Computed values

At the r2SCAN+U level, monoclinic BaV6O16 in No. 8 shows a modulus of rigidity (G) of 14 GPa and an elastic modulus (E) of 37 GPa. According to r2SCAN+rVV10, hexagonal HoY3Cu4Ge4 in No. 186 has a modulus of rigidity (G) of 51 GPa and an elastic modulus (E) of 127 GPa. At the r2SCAN+U level, monoclinic Li2FeF4 in No. 14 shows a modulus of rigidity (G) of 42 GPa and an elastic modulus (E) of 109 GPa. At the r2SCAN+rVV10 level, Hf2TiO3 in P-62m shows a modulus of rigidity (G) of 144 GPa and an elastic modulus (E) of 359 GPa. According to r2SCAN+rVV10, hexagonal Hg3AsSe4I in No. 186 has a modulus of rigidity (G) of 14 GPa and an elastic modulus (E) of 36 GPa. At the r2SCAN level, cubic VMn3C in No. 221 shows a modulus of rigidity (G) of 58 GPa and an elastic modulus (E) of 148 GPa. At the r2SCAN level, cubic Fe2CoGa in No. 216 shows a modulus of rigidity (G) of 58 GPa and an elastic modulus (E) of 156 GPa. According to PBEsol, L21 Co2TiAl has a modulus of rigidity (G) of 105 GPa and an elastic modulus (E) of 269 GPa. According to r2SCAN+rVV10, tetragonal MnCuAs in P4/nmm has a modulus of rigidity (G) of 23 GPa and an elastic modulus (E) of 64 GPa. According to r2SCAN, orthorhombic HfTi2Cr3Ge3 in No. 38 has a modulus of rigidity (G) of 90 GPa and an elastic modulus (E) of 217 GPa. According to r2SCAN, Na2SnTeO6 in P21/c has a modulus of rigidity (G) of 96 GPa and an elastic modulus (E) of 236 GPa. According to r2SCAN+rVV10, orthorhombic SrCdGe in No. 62 has a modulus of rigidity (G) of 32 GPa and an elastic modulus (E) of 80 GPa. At the r2SCAN level, Sr2NiO4 in Fd-3m shows a modulus of rigidity (G) of 41 GPa and an elastic modulus (E) of 108 GPa. At the r2SCAN+U level, Li10MnVO7 in P3m1 shows a modulus of rigidity (G) of 76 GPa and an elastic modulus (E) of 183 GPa. At the r2SCAN level, rhombohedral Mg2AlNbO6 in No. 146 shows a modulus of rigidity (G) of 94 GPa and an elastic modulus (E) of 240 GPa. According to r2SCAN+rVV10, rhombohedral barium phosphate (Ba3(PO4)2) in No. 166 has a modulus of rigidity (G) of 42 GPa and an elastic modulus (E) of 108 GPa. At the PBEsol level, trigonal Ti4MoAl in No. 156 shows a modulus of rigidity (G) of 50.5 GPa and an elastic modulus (E) of 135 GPa. According to r2SCAN, orthorhombic Tb2MgS4 in No. 36 has a modulus of rigidity (G) of 38 GPa and an elastic modulus (E) of 97 GPa. According to r2SCAN, orthorhombic dicobalt boride (Co2B) in No. 63 has a modulus of rigidity (G) of 113 GPa and an elastic modulus (E) of 294 GPa. At the r2SCAN level, monoclinic Hf3Te in No. 12 shows a modulus of rigidity (G) of 12 GPa and an elastic modulus (E) of 32 GPa. According to r2SCAN, La15Ni8O32 in Cm has a modulus of rigidity (G) of 71 GPa and an elastic modulus (E) of 183 GPa. According to r2SCAN, monoclinic Co2Mo5N8 in No. 13 has a modulus of rigidity (G) of 158 GPa and an elastic modulus (E) of 396 GPa. According to r2SCAN, orthorhombic La4NiTi2N7 in No. 71 has a modulus of rigidity (G) of 66 GPa and an elastic modulus (E) of 172 GPa. At the r2SCAN level, triclinic BaIrO4 in No. 1 shows a modulus of rigidity (G) of 39 GPa and an elastic modulus (E) of 102 GPa. At the r2SCAN level, tetragonal MnTi2N2 in No. 129 shows a modulus of rigidity (G) of 145 GPa and an elastic modulus (E) of 352 GPa. According to r2SCAN, tetragonal MgMn2Ga in No. 139 has a modulus of rigidity (G) of 42 GPa and an elastic modulus (E) of 104 GPa. According to r2SCAN, cubic Co7Ge in No. 229 has a modulus of rigidity (G) of 91.1 GPa and an elastic modulus (E) of 236 GPa. According to r2SCAN, orthorhombic Nb4AlC2 in No. 63 has a modulus of rigidity (G) of 114 GPa and an elastic modulus (E) of 291 GPa. According to r2SCAN, orthorhombic FeCo2Pd2Pt in No. 38 has a modulus of rigidity (G) of 61 GPa and an elastic modulus (E) of 166 GPa. According to r2SCAN+rVV10, Ge4Te in Cmcm has a modulus of rigidity (G) of 27 GPa and an elastic modulus (E) of 67 GPa. According to r2SCAN+U, monoclinic Mo3O8 in No. 13 has a modulus of rigidity (G) of 13 GPa and an elastic modulus (E) of 34 GPa. According to r2SCAN, Pd2VO6 in P42/mnm has a modulus of rigidity (G) of 86 GPa and an elastic modulus (E) of 230 GPa.